Calculated properties

* BaFeN2 (Cmce), (130) surface, ending in Ba over N, Fe, N and Ba: r2SCAN (remark: The ionisation energy lies outside the usual range, so it may be wrong) moment within spheres of topmost atoms (Fe) 1.63 μB
* SrTiO3 (I4/mcm), Ta migration by the interstitial mechanism, tetragonal, charge +5: HSE06 migration barrier (in all three dimensions) 3.51 eV
* Mn2Fe (C2/c), (110) surface, ending in Mn over Mn and Fe: r2SCAN moment within spheres of topmost atoms (Mn) 3.98 μB, moment within spheres of topmost atoms (Fe) 2.50 μB
* AgFSeSr (001) (No. 129), terminated by half a layer of Ag over Se: r2SCAN surface energy 0.84 J/m2
* AlCuSTe (110) (No. 9), terminated by Te over Al, from the bulk band edges: r2SCAN electron affinity 3.56 eV
* orthorhombic bismuth ferrite (010), terminated by half a layer of BiO over O: r²SCAN+U tensile surface stress averaged over directions -0.8 N/m
* LaMg4Pd (100) (No. 51), terminated by Mg over Mg and Mg: r2SCAN work function 3.47 eV
* cuprite copper(I) oxide: r²SCAN with HSE06 band edges p type limit above valence band -0.87 eV, n type limit below conduction band 0.49 eV